{"formula": "CH3OH* + F* → CH3O* + HF* on Ir(211) predosed to 12.8 F per nm²", "case": "1.09 nm² cell", "xc": "harmonic transition-state theory on rev-vdW-DF2", "remark": "this method missed its lab check on clean surfaces' barriers; the layer rearranges into a higher form than its reference, and a lower one may exist", "log10 of the forward reaction rate per site in s⁻¹ at unit coverages and 200 °C": 6.0, "log10 of the forward reaction rate per site in s⁻¹ at unit coverages and 300 °C": 7.3, "log10 of the forward reaction rate per site in s⁻¹ at unit coverages and 400 °C": 8.2}
{"formula": "bond-breaking step that turns adsorbed Hf(NH2)I3 into adsorbed Hf(NH)I3 plus hydrogen adatom on Hf/N-terminated HfN(100)", "xc": "harmonic transition-state theory on rev-vdW-DF2", "remark": "this method missed its lab check on barriers", "200 °C forward rate constant, log10(k/s⁻¹)": 0.5, "300 °C forward rate constant, log10(k/s⁻¹)": 2.7, "400 °C forward rate constant, log10(k/s⁻¹)": 4.3, "log10 of the site-normalized backward rate constant in s⁻¹ at unit coverages, 300 °C": -1.5}
{"formula": "the reaction CH3CH2I* → CH3CHI* + H* on Rh(111) precovered with 9.9 CO per nm²", "case": "1.01 nm² cell", "xc": "harmonic transition-state theory on optB88-vdW//rev-vdW-DF2", "remark": "the same calculation in rev-vdW-DF2 missed its lab check on clean surfaces' barriers", "200 °C forward rate constant, log10(k/s⁻¹)": -1.5, "300 °C forward rate constant, log10(k/s⁻¹)": 0.9, "400 °C forward rate constant, log10(k/s⁻¹)": 2.5, "base-10 logarithm of the reaction probability per incident gas molecule at 300 °C, if not blocked by the layer": -8.3}
{"formula": "TiSi2(131) surface step SiI3CH3(ad) → SiI2CH3(ad) + I(ad) (Strukturbericht C54, Si/Ti-terminated, cell edges a < b < c)", "xc": "harmonic transition-state theory on r2SCAN+rVV10//rev-vdW-DF2", "remark": "the same calculation in rev-vdW-DF2 missed its lab check on barriers; an adsorbate has partly split; it probably has a faster way to split; further bonds break past the saddle", "200 °C forward rate constant, log10(k/s⁻¹)": 12.2, "300 °C forward rate constant, log10(k/s⁻¹)": 12.2, "400 °C forward rate constant, log10(k/s⁻¹)": 12.2}
{"formula": "CH3CH(CH3)OH* → CH3CH(CH3)O* + H* step on Mo(110) with a PhCH3 precoverage of 1.1 nm⁻²", "case": "1.75 nm² cell", "xc": "harmonic transition-state theory on optB88-vdW//rev-vdW-DF2", "remark": "the same calculation in rev-vdW-DF2 missed its lab check on clean surfaces' barriers; may be too fast, as any rise to the separated fragments isn't counted", "200 °C forward rate constant, log10(k/s⁻¹)": 11.4, "300 °C forward rate constant, log10(k/s⁻¹)": 11.7, "400 °C forward rate constant, log10(k/s⁻¹)": 11.9}
{"formula": "reaction AlH3(N(CH3)3)* → AlH3* + N(CH3)3* on Al/Cu-terminated θ-CuAl2(101)", "xc": "harmonic transition-state theory on rev-vdW-DF2", "remark": "this method missed its lab check on barriers; a bond is so stretched that an adsorbate may be little more than its pieces; the barrier may be far too high, as the path may not begin at the reactant's lowest pose; it probably has a faster way to split", "200 °C forward rate constant, log10(k/s⁻¹)": 7.0, "300 °C forward rate constant, log10(k/s⁻¹)": 8.2, "400 °C forward rate constant, log10(k/s⁻¹)": 9.0}
{"formula": "reaction chd* → cyclo[CH2CHCHCHCHCH]* + H* on Ru(0001) precovered with 1.9 chd per nm²", "case": "1.59 nm² cell, chd: 1,3-cyclohexadiene", "xc": "harmonic transition-state theory on rev-vdW-DF2", "remark": "this method missed its lab check on clean surfaces' barriers; may be too fast, as any rise to the separated fragments isn't counted", "200 °C forward rate constant, log10(k/s⁻¹)": 13.0, "300 °C forward rate constant, log10(k/s⁻¹)": 13.1, "400 °C forward rate constant, log10(k/s⁻¹)": 13.1}
{"formula": "surface step AlCl2* + CuI* → AlCl2I* + Cu* on the Al/Cu-terminated (001) surface of η2-CuAl, indexed with b < c < a", "xc": "harmonic transition-state theory on optB88-vdW//rev-vdW-DF2", "remark": "the same calculation in rev-vdW-DF2 missed its lab check on barriers; the saddle is only one stage's, and another may be higher; DFT didn't follow the whole path", "log10 of the forward reaction rate per site in s⁻¹ at unit coverages and 200 °C": 8.5, "log10 of the forward reaction rate per site in s⁻¹ at unit coverages and 300 °C": 9.1, "log10 of the forward reaction rate per site in s⁻¹ at unit coverages and 400 °C": 9.6, "log10 of the site-normalized backward rate constant in s⁻¹ at unit coverages, 300 °C": 11.4}
{"formula": "Al(N(CH3)2)(Cp)* → Al(Cp)* + N(CH3)2* on Al/Ru-terminated RuAl(110)", "xc": "harmonic transition-state theory on rev-vdW-DF2", "remark": "this method missed its lab check on barriers; an adsorbate's ring lies on the surface, and has nearly left its metal; the saddle has no imaginary mode on a rigid slab; a much lower path may exist", "200 °C forward rate constant, log10(k/s⁻¹)": 2.2, "300 °C forward rate constant, log10(k/s⁻¹)": 4.2, "400 °C forward rate constant, log10(k/s⁻¹)": 5.5, "log10 of the site-normalized backward rate constant in s⁻¹ at unit coverages, 300 °C": 8.7}
{"formula": "dissociation of adsorbed Co(CH2CHCH2)(CO)3 into adsorbed Co(CO)3 and CH2CHCH2 on the Si-terminated CoSi2(111) surface precovered with 16.1 silicon atoms per nm²", "case": "1.49 nm² cell", "xc": "harmonic transition-state theory on r2SCAN+rVV10//rev-vdW-DF2", "remark": "the same calculation in rev-vdW-DF2 missed its lab check on clean surfaces' barriers; may be too fast, as any rise to the separated fragments isn't counted", "200 °C forward rate constant, log10(k/s⁻¹)": -0.6, "300 °C forward rate constant, log10(k/s⁻¹)": 1.9, "400 °C forward rate constant, log10(k/s⁻¹)": 3.6, "log10 of the reactive sticking probability at 300 °C": -6.1}
{"formula": "elementary step *Al(CH3CH(CH2)CH3) → *Al + *CH3CH(CH2)CH3 on the Al termination of NiAl(100)", "xc": "harmonic transition-state theory on optB88-vdW//rev-vdW-DF2", "remark": "the same calculation in rev-vdW-DF2 missed its lab check on barriers; the barrier may be too low, as DFT didn't follow the whole path", "200 °C forward rate constant, log10(k/s⁻¹)": 4.9, "300 °C forward rate constant, log10(k/s⁻¹)": 6.2, "400 °C forward rate constant, log10(k/s⁻¹)": 7.1, "log10 of the site-normalized backward rate constant in s⁻¹ at unit coverages, 300 °C": 3.7}
{"formula": "elementary step CH3NC(CH3)(O)O* + * → CH3NC(CH3)O* + O* on Cu(111)", "xc": "harmonic transition-state theory on r2SCAN+rVV10//rev-vdW-DF2", "remark": "the same calculation in rev-vdW-DF2 missed its lab check on barriers", "200 °C forward rate constant, log10(k/s⁻¹)": 10.9, "300 °C forward rate constant, log10(k/s⁻¹)": 11.2, "400 °C forward rate constant, log10(k/s⁻¹)": 11.5, "log10 of the site-normalized backward rate constant in s⁻¹ at unit coverages, 300 °C": 0.1}
{"formula": "dissociation of MoCl5* into MoCl4* and Cl* on the Si-terminated Mo3Si(110) surface precovered with 8.9 Si atoms/nm²", "case": "1.35 nm² cell", "xc": "harmonic transition-state theory on optB88-vdW//rev-vdW-DF2", "remark": "the same calculation in rev-vdW-DF2 missed its lab check on clean surfaces' barriers; it may split as it lands; further bonds break past the saddle", "200 °C forward rate constant, log10(k/s⁻¹)": 8.4, "300 °C forward rate constant, log10(k/s⁻¹)": 9.0, "400 °C forward rate constant, log10(k/s⁻¹)": 9.5}
{"formula": "SiH3CH3* dissociation to SiH2CH3* + H* on the (10-12) face of Si-terminated TaSi2 carrying 3.9 N(CH3)2 per nm²", "case": "1.53 nm² cell", "xc": "harmonic transition-state theory on r2SCAN+rVV10//rev-vdW-DF2", "remark": "the same calculation in rev-vdW-DF2 missed its lab check on clean surfaces' barriers; an adsorbed state may be short-lived; the surface itself rearranges; the layer rearranges into a higher form than its reference, and a lower one may exist; getting through the layer probably has a higher barrier", "200 °C forward rate constant, log10(k/s⁻¹)": 11.9, "300 °C forward rate constant, log10(k/s⁻¹)": 11.7, "400 °C forward rate constant, log10(k/s⁻¹)": 11.5}
{"formula": "reaction SiCH3* → CH3* + Si* on Si-terminated IrSi(011) (axes b < a < c) precovered with 12.7 Si per nm²", "case": "1.57 nm² cell", "xc": "harmonic transition-state theory on r2SCAN+rVV10//rev-vdW-DF2", "remark": "the same calculation in rev-vdW-DF2 missed its lab check on clean surfaces' barriers; the surface itself rearranges", "200 °C forward rate constant, log10(k/s⁻¹)": -6.9, "300 °C forward rate constant, log10(k/s⁻¹)": -3.4, "400 °C forward rate constant, log10(k/s⁻¹)": -0.9, "log10 of the site-normalized backward rate constant in s⁻¹ at unit coverages, 300 °C": -5.3}
{"formula": "the reaction SiBrI* → SiBr* + I* on Mo/Si-terminated tetragonal MoSi2(110)", "xc": "harmonic transition-state theory on RPBE//rev-vdW-DF2", "remark": "no saddle, as the path falls straight to the products", "200 °C forward rate constant, log10(k/s⁻¹)": 11.2, "300 °C forward rate constant, log10(k/s⁻¹)": 11.4, "400 °C forward rate constant, log10(k/s⁻¹)": 11.6, "log10 of the site-normalized backward rate constant in s⁻¹ at unit coverages, 300 °C": 9.9}